We ran revM06 on BeNaKGeI6 in R3 and found that its theoretical E_gap is 5.29 eV. We ran hybrid DFT (HSE06) on Al5PSb4 in R3m ((0001) biaxial strain, ε_∥ = +1.5%, ε_⊥ = 0) and found that its theoretical E_gap is 0.86 eV. We ran DD-r2SCANH on TiZrK2O6 in Cm (uniaxial strain ε = +1.6% along [100]) and found that its theoretical E_gap is 4.87 eV. When InCuSe2 in R-3m ((0001) biaxial strain, ε_∥ = +3%, ε_⊥ = 0) is calculated with hybrid DFT (HSE06), the theoretical E_gap is 0.00 eV. Measurements on InCuSe2 (phase not stated) find a band gap of 1.06 eV (single crystal, 1.5 K, B exciton energy plus binding energy, p-type, photoluminescence).